Calculated properties

KMo3S3 (P63/m), holes by r²SCAN + spin-orbit coupling (remark: The undoped crystal's own electrons and holes change the coefficient by 10 μV/K or more up to 10²⁰ per cm³ at 300 K, up to 10²⁰ at 600 K and up to 10²⁰ at 900 K, and the second set's often at heavier doping and lower temperature too. Those values, of which some even have their sign reversed, hang on the overlap, and on giving electrons and holes the same relaxation time. r2SCAN can close a real gap. HSE06 gives these bands no gap) => Seebeck coefficient at 900 K and a carrier concentration of 1e+18 cm⁻³ -3 μV/K, Seebeck coefficient at 900 K and a carrier concentration of 1e+19 cm⁻³ -3 μV/K, Seebeck coefficient at 900 K and a carrier concentration of 1e+20 cm⁻³ -4 μV/K
Te2SO7 (Pmn2_1, #31), p-type conduction by HSE06 + spin-orbit coupling => Seebeck coefficient at 900 K and a carrier concentration of 1e+18 cm⁻³ 754 μV/K, Seebeck coefficient at 900 K and a carrier concentration of 1e+19 cm⁻³ 556 μV/K, Seebeck coefficient at 900 K and a carrier concentration of 1e+20 cm⁻³ 359 μV/K, Seebeck coefficient at 900 K and a carrier concentration of 1e+21 cm⁻³ 170 μV/K
Ca4Al6O13 (I-43m), electrons by r²SCAN + spin-orbit coupling => Seebeck coefficient at 900 K and a carrier concentration of 1e+18 cm⁻³ -542 μV/K, Seebeck coefficient at 900 K and a carrier concentration of 1e+19 cm⁻³ -345 μV/K, Seebeck coefficient at 900 K and a carrier concentration of 1e+20 cm⁻³ -162 μV/K
Li2Nb4O11 (C2/m, #12), negative charge carriers (e⁻) by HSE06 + spin-orbit coupling => Seebeck coefficient at 900 K and a carrier concentration of 1e+18 cm⁻³ -700 μV/K, Seebeck coefficient at 900 K and a carrier concentration of 1e+19 cm⁻³ -502 μV/K, Seebeck coefficient at 900 K and a carrier concentration of 1e+20 cm⁻³ -303 μV/K, Seebeck coefficient at 900 K and a carrier concentration of 1e+21 cm⁻³ -104 μV/K
zavaritskite (bismuth oxyfluoride) (P4/nmm, #129), negative charge carriers (e⁻) by r²SCAN + spin-orbit coupling => Seebeck coefficient at 900 K and a carrier concentration of 1e+18 cm⁻³ -588 μV/K, Seebeck coefficient at 900 K and a carrier concentration of 1e+19 cm⁻³ -390 μV/K, Seebeck coefficient at 900 K and a carrier concentration of 1e+20 cm⁻³ -202 μV/K, Seebeck coefficient at 900 K and a carrier concentration of 1e+21 cm⁻³ -84 μV/K
Pd2Sb (Cmc21), electrons by r²SCAN + spin-orbit coupling (remark: The undoped crystal's own electrons and holes change the coefficient by 10 μV/K or more up to 10²¹ per cm³ at 300 K, up to 10²¹ at 600 K and up to 10²¹ at 900 K, and the second set's often at heavier doping and lower temperature too. Those values, of which some even have their sign reversed, hang on the overlap, and on giving electrons and holes the same relaxation time. HSE06 gives these bands no gap) => Seebeck coefficient at 900 K and a carrier concentration of 1e+18 cm⁻³ 7 μV/K, Seebeck coefficient at 900 K and a carrier concentration of 1e+19 cm⁻³ 7 μV/K, Seebeck coefficient at 900 K and a carrier concentration of 1e+20 cm⁻³ 7 μV/K, Seebeck coefficient at 900 K and a carrier concentration of 1e+21 cm⁻³ 4 μV/K
platinum sesquisulfide (Pt2S3) (R-3m, #166), negative charge carriers (e⁻) by HSE06 + spin-orbit coupling => Seebeck coefficient at 900 K and a carrier concentration of 1e+18 cm⁻³ 15 μV/K, Seebeck coefficient at 900 K and a carrier concentration of 1e+19 cm⁻³ 15 μV/K, Seebeck coefficient at 900 K and a carrier concentration of 1e+20 cm⁻³ 15 μV/K, Seebeck coefficient at 900 K and a carrier concentration of 1e+21 cm⁻³ 18 μV/K
Se2S (P2_1, #4), negative charge carriers (e⁻) by HSE06 + spin-orbit coupling => Seebeck coefficient at 900 K and a carrier concentration of 1e+18 cm⁻³ -754 μV/K, Seebeck coefficient at 900 K and a carrier concentration of 1e+19 cm⁻³ -556 μV/K, Seebeck coefficient at 900 K and a carrier concentration of 1e+20 cm⁻³ -360 μV/K, Seebeck coefficient at 900 K and a carrier concentration of 1e+21 cm⁻³ -175 μV/K
double perovskite LiLa2NbO6, p-type conduction by HSE06 + spin-orbit coupling => Seebeck coefficient at 900 K and a carrier concentration of 1e+18 cm⁻³ 866 μV/K, Seebeck coefficient at 900 K and a carrier concentration of 1e+19 cm⁻³ 668 μV/K, Seebeck coefficient at 900 K and a carrier concentration of 1e+20 cm⁻³ 469 μV/K, Seebeck coefficient at 900 K and a carrier concentration of 1e+21 cm⁻³ 272 μV/K
InSb2Se (C2/m), electrons by HSE06 + spin-orbit coupling => Seebeck coefficient at 900 K and a carrier concentration of 1e+18 cm⁻³ 25 μV/K, Seebeck coefficient at 900 K and a carrier concentration of 1e+19 cm⁻³ -24 μV/K, Seebeck coefficient at 900 K and a carrier concentration of 1e+20 cm⁻³ -191 μV/K, Seebeck coefficient at 900 K and a carrier concentration of 1e+21 cm⁻³ -95 μV/K
MgCdTe2 (P-4m2), holes by r²SCAN + spin-orbit coupling => Seebeck coefficient at 900 K and a carrier concentration of 1e+18 cm⁻³ 670 μV/K, Seebeck coefficient at 900 K and a carrier concentration of 1e+19 cm⁻³ 472 μV/K, Seebeck coefficient at 900 K and a carrier concentration of 1e+20 cm⁻³ 279 μV/K, Seebeck coefficient at 900 K and a carrier concentration of 1e+21 cm⁻³ 119 μV/K
Mg2ScNbO6 (R3), holes by HSE06 + spin-orbit coupling => Seebeck coefficient at 900 K and a carrier concentration of 1e+18 cm⁻³ 850 μV/K, Seebeck coefficient at 900 K and a carrier concentration of 1e+19 cm⁻³ 652 μV/K, Seebeck coefficient at 900 K and a carrier concentration of 1e+20 cm⁻³ 454 μV/K, Seebeck coefficient at 900 K and a carrier concentration of 1e+21 cm⁻³ 260 μV/K
zinc metasilicate (ZnSiO3) (Ibam, #72), p-type conduction by r²SCAN + spin-orbit coupling (remark: The holes are so heavy that they may hop rather than move in bands, which the calculation assumes) => Seebeck coefficient at 900 K and a carrier concentration of 1e+18 cm⁻³ 912 μV/K, Seebeck coefficient at 900 K and a carrier concentration of 1e+19 cm⁻³ 714 μV/K, Seebeck coefficient at 900 K and a carrier concentration of 1e+20 cm⁻³ 516 μV/K, Seebeck coefficient at 900 K and a carrier concentration of 1e+21 cm⁻³ 319 μV/K
Na2ZnSiO4 (Pc), holes by HSE06 + spin-orbit coupling (remark: The holes are so heavy that they may hop rather than move in bands, which the calculation assumes) => Seebeck coefficient at 900 K and a carrier concentration of 1e+18 cm⁻³ 859 μV/K, Seebeck coefficient at 900 K and a carrier concentration of 1e+19 cm⁻³ 661 μV/K, Seebeck coefficient at 900 K and a carrier concentration of 1e+20 cm⁻³ 462 μV/K, Seebeck coefficient at 900 K and a carrier concentration of 1e+21 cm⁻³ 265 μV/K
CdAl4Sb4S (R3m), holes by r²SCAN + spin-orbit coupling (remark: The undoped crystal's own electrons and holes change the coefficient by 10 μV/K or more up to 10¹⁸ per cm³ at 900 K, and the second set's often at heavier doping and lower temperature too. Those values hang on the gap, and on giving electrons and holes the same relaxation time. r2SCAN usually makes a gap too narrow. HSE06 gives these bands a gap of 1.14 eV) => Seebeck coefficient at 900 K and a carrier concentration of 1e+18 cm⁻³ 483 μV/K, Seebeck coefficient at 900 K and a carrier concentration of 1e+19 cm⁻³ 327 μV/K, Seebeck coefficient at 900 K and a carrier concentration of 1e+20 cm⁻³ 166 μV/K, Seebeck coefficient at 900 K and a carrier concentration of 1e+21 cm⁻³ 77 μV/K
YCuHfS4 (Imma, #74), p-type conduction by HSE06 + spin-orbit coupling => Seebeck coefficient at 900 K and a carrier concentration of 1e+18 cm⁻³ 621 μV/K, Seebeck coefficient at 900 K and a carrier concentration of 1e+19 cm⁻³ 454 μV/K, Seebeck coefficient at 900 K and a carrier concentration of 1e+20 cm⁻³ 270 μV/K, Seebeck coefficient at 900 K and a carrier concentration of 1e+21 cm⁻³ 129 μV/K
Cu2MgSiTeSe3 (Cm, #8), negative charge carriers (e⁻) by r²SCAN + spin-orbit coupling => Seebeck coefficient at 900 K and a carrier concentration of 1e+18 cm⁻³ -461 μV/K, Seebeck coefficient at 900 K and a carrier concentration of 1e+19 cm⁻³ -277 μV/K, Seebeck coefficient at 900 K and a carrier concentration of 1e+20 cm⁻³ -153 μV/K
SrCaO2 (P4/mmm, #123), p-type conduction by r²SCAN + spin-orbit coupling => Seebeck coefficient at 900 K and a carrier concentration of 1e+18 cm⁻³ 889 μV/K, Seebeck coefficient at 900 K and a carrier concentration of 1e+19 cm⁻³ 691 μV/K, Seebeck coefficient at 900 K and a carrier concentration of 1e+20 cm⁻³ 493 μV/K, Seebeck coefficient at 900 K and a carrier concentration of 1e+21 cm⁻³ 299 μV/K
AgGa2AsSe2 (I-4m2, #119), p-type conduction by r²SCAN + spin-orbit coupling (remark: The undoped crystal's own electrons and holes change the coefficient by 10 μV/K or more up to 10¹⁹ per cm³ at 600 K and up to 10¹⁹ at 900 K, and the second set's often at heavier doping and lower temperature too. Those values, of which some even have their sign reversed, hang on the gap, and on giving electrons and holes the same relaxation time. r2SCAN usually makes a gap too narrow. HSE06 gives these bands a gap of 0.84 eV) => Seebeck coefficient at 900 K and a carrier concentration of 1e+18 cm⁻³ -135 μV/K, Seebeck coefficient at 900 K and a carrier concentration of 1e+19 cm⁻³ 178 μV/K, Seebeck coefficient at 900 K and a carrier concentration of 1e+20 cm⁻³ 313 μV/K, Seebeck coefficient at 900 K and a carrier concentration of 1e+21 cm⁻³ 154 μV/K
ZnSnAsP (Cc, #9), p-type conduction by r²SCAN + spin-orbit coupling (remark: The undoped crystal's own electrons and holes change the coefficient by 10 μV/K or more up to 10¹⁸ per cm³ at 900 K, and the second set's often at heavier doping and lower temperature too. Those values hang on the gap, and on giving electrons and holes the same relaxation time. r2SCAN usually makes a gap too narrow. HSE06 gives these bands a gap of 1.14 eV) => Seebeck coefficient at 900 K and a carrier concentration of 1e+18 cm⁻³ 494 μV/K, Seebeck coefficient at 900 K and a carrier concentration of 1e+19 cm⁻³ 446 μV/K, Seebeck coefficient at 900 K and a carrier concentration of 1e+20 cm⁻³ 261 μV/K, Seebeck coefficient at 900 K and a carrier concentration of 1e+21 cm⁻³ 111 μV/K
tungsten sulfoselenide (WSeS) (P-6m2, #187), negative charge carriers (e⁻) by HSE06 + spin-orbit coupling => Seebeck coefficient at 900 K and a carrier concentration of 1e+18 cm⁻³ -561 μV/K, Seebeck coefficient at 900 K and a carrier concentration of 1e+19 cm⁻³ -407 μV/K, Seebeck coefficient at 900 K and a carrier concentration of 1e+20 cm⁻³ -214 μV/K, Seebeck coefficient at 900 K and a carrier concentration of 1e+21 cm⁻³ -91 μV/K
ZrPtGe (Pnma), electrons by HSE06 + spin-orbit coupling => Seebeck coefficient at 900 K and a carrier concentration of 1e+18 cm⁻³ -24 μV/K, Seebeck coefficient at 900 K and a carrier concentration of 1e+19 cm⁻³ -25 μV/K, Seebeck coefficient at 900 K and a carrier concentration of 1e+20 cm⁻³ -37 μV/K, Seebeck coefficient at 900 K and a carrier concentration of 1e+21 cm⁻³ -62 μV/K
yttrium oxyfluoride (YOF) (Pnma, #62), p-type conduction by HSE06 + spin-orbit coupling => Seebeck coefficient at 900 K and a carrier concentration of 1e+18 cm⁻³ 858 μV/K, Seebeck coefficient at 900 K and a carrier concentration of 1e+19 cm⁻³ 660 μV/K, Seebeck coefficient at 900 K and a carrier concentration of 1e+20 cm⁻³ 462 μV/K, Seebeck coefficient at 900 K and a carrier concentration of 1e+21 cm⁻³ 268 μV/K
AuSn2As3 (Cc, #9), p-type conduction by r²SCAN + spin-orbit coupling (remark: The undoped crystal's own electrons and holes change the coefficient by 10 μV/K or more up to 10²⁰ per cm³ at 300 K, up to 10²⁰ at 600 K and up to 10²¹ at 900 K, and the second set's often at heavier doping and lower temperature too. Those values, of which some even have their sign reversed, hang on the overlap, and on giving electrons and holes the same relaxation time. r2SCAN can close a real gap. HSE06 gives these bands no gap) => Seebeck coefficient at 900 K and a carrier concentration of 1e+18 cm⁻³ -36 μV/K, Seebeck coefficient at 900 K and a carrier concentration of 1e+19 cm⁻³ -34 μV/K, Seebeck coefficient at 900 K and a carrier concentration of 1e+20 cm⁻³ -20 μV/K, Seebeck coefficient at 900 K and a carrier concentration of 1e+21 cm⁻³ 59 μV/K
As (Cmce), holes by r²SCAN + spin-orbit coupling (remark: The undoped crystal's own electrons and holes change the coefficient by 10 μV/K or more up to 10¹⁹ per cm³ at 300 K, up to 10¹⁹ at 600 K and up to 10²⁰ at 900 K, and the second set's often at heavier doping and lower temperature too. Those values, of which some even have their sign reversed, hang on the gap, and on giving electrons and holes the same relaxation time. r2SCAN usually makes a gap too narrow. HSE06 gives these bands a gap of 0.28 eV) => Seebeck coefficient at 900 K and a carrier concentration of 1e+18 cm⁻³ -52 μV/K, Seebeck coefficient at 900 K and a carrier concentration of 1e+19 cm⁻³ -11 μV/K, Seebeck coefficient at 900 K and a carrier concentration of 1e+20 cm⁻³ 158 μV/K, Seebeck coefficient at 900 K and a carrier concentration of 1e+21 cm⁻³ 97 μV/K
Ba3Te2Se (Immm, #71), negative charge carriers (e⁻) by HSE06 + spin-orbit coupling => Seebeck coefficient at 900 K and a carrier concentration of 1e+18 cm⁻³ -630 μV/K, Seebeck coefficient at 900 K and a carrier concentration of 1e+19 cm⁻³ -432 μV/K, Seebeck coefficient at 900 K and a carrier concentration of 1e+20 cm⁻³ -239 μV/K, Seebeck coefficient at 900 K and a carrier concentration of 1e+21 cm⁻³ -86 μV/K
kesterite Ag2ZnSiSe4, p-type conduction by r²SCAN + spin-orbit coupling => Seebeck coefficient at 900 K and a carrier concentration of 1e+18 cm⁻³ 783 μV/K, Seebeck coefficient at 900 K and a carrier concentration of 1e+19 cm⁻³ 588 μV/K, Seebeck coefficient at 900 K and a carrier concentration of 1e+20 cm⁻³ 390 μV/K, Seebeck coefficient at 900 K and a carrier concentration of 1e+21 cm⁻³ 193 μV/K
cubic Ba2BiTaO6 (Fm-3m, #225), p-type conduction by r²SCAN + spin-orbit coupling => Seebeck coefficient at 900 K and a carrier concentration of 1e+18 cm⁻³ 640 μV/K, Seebeck coefficient at 900 K and a carrier concentration of 1e+19 cm⁻³ 442 μV/K, Seebeck coefficient at 900 K and a carrier concentration of 1e+20 cm⁻³ 252 μV/K, Seebeck coefficient at 900 K and a carrier concentration of 1e+21 cm⁻³ 106 μV/K
niobium dioxide (NbO2) (P2_1/c, #14), p-type conduction by r²SCAN + spin-orbit coupling (remark: The undoped crystal's own electrons and holes change the coefficient by 10 μV/K or more up to 10¹⁸ per cm³ at 300 K, up to 10²⁰ at 600 K and up to 10²¹ at 900 K, and the second set's often at heavier doping and lower temperature too. Those values, of which some even have their sign reversed, hang on the gap, and on giving electrons and holes the same relaxation time. r2SCAN usually makes a gap too narrow. HSE06 gives these bands a gap of 0.99 eV) => Seebeck coefficient at 900 K and a carrier concentration of 1e+18 cm⁻³ -148 μV/K, Seebeck coefficient at 900 K and a carrier concentration of 1e+19 cm⁻³ -143 μV/K, Seebeck coefficient at 900 K and a carrier concentration of 1e+20 cm⁻³ -86 μV/K, Seebeck coefficient at 900 K and a carrier concentration of 1e+21 cm⁻³ 182 μV/K
Cu2HgGeSe3S (Cm, #8), negative charge carriers (e⁻) by r²SCAN + spin-orbit coupling (remark: The undoped crystal's own electrons and holes change the coefficient by 10 μV/K or more up to 10¹⁸ per cm³ at 300 K, up to 10¹⁹ at 600 K and up to 10¹⁹ at 900 K, and the second set's often at heavier doping and lower temperature too. Those values hang on the gap, and on giving electrons and holes the same relaxation time. r2SCAN usually makes a gap too narrow. HSE06 gives these bands a gap of 0.58 eV) => Seebeck coefficient at 900 K and a carrier concentration of 1e+18 cm⁻³ -77 μV/K, Seebeck coefficient at 900 K and a carrier concentration of 1e+19 cm⁻³ -102 μV/K, Seebeck coefficient at 900 K and a carrier concentration of 1e+20 cm⁻³ -132 μV/K
Rb6Si2O7 (P2_1/c, #14), p-type conduction by r²SCAN + spin-orbit coupling (remark: The holes are so heavy that they may hop rather than move in bands, which the calculation assumes) => Seebeck coefficient at 900 K and a carrier concentration of 1e+18 cm⁻³ 778 μV/K, Seebeck coefficient at 900 K and a carrier concentration of 1e+19 cm⁻³ 580 μV/K, Seebeck coefficient at 900 K and a carrier concentration of 1e+20 cm⁻³ 381 μV/K, Seebeck coefficient at 900 K and a carrier concentration of 1e+21 cm⁻³ 181 μV/K
KSb4F13 (I4/m, #87), negative charge carriers (e⁻) by r²SCAN + spin-orbit coupling => Seebeck coefficient at 900 K and a carrier concentration of 1e+18 cm⁻³ -745 μV/K, Seebeck coefficient at 900 K and a carrier concentration of 1e+19 cm⁻³ -547 μV/K, Seebeck coefficient at 900 K and a carrier concentration of 1e+20 cm⁻³ -349 μV/K, Seebeck coefficient at 900 K and a carrier concentration of 1e+21 cm⁻³ -154 μV/K